Computed values

Compound  Symmetry  System  Method  Remark  Highest optical phonon frequency at Γ [cm-1]
Cs2SI4  I4/mmm, #139  -  GGA-PBEsol  without LO-TO splitting  206
BaPt3Ag2  P6/mmm, #191  lattice parameters set to BaPt3Cu2 values  LDA  without LO-TO splitting  329
Si2CN4  Aea2, #41  -  GFN1-xTB (tight binding)  without LO-TO splitting  2265
BeCd3Te4  P3m1, #156  -  r²SCAN  without LO-TO splitting  452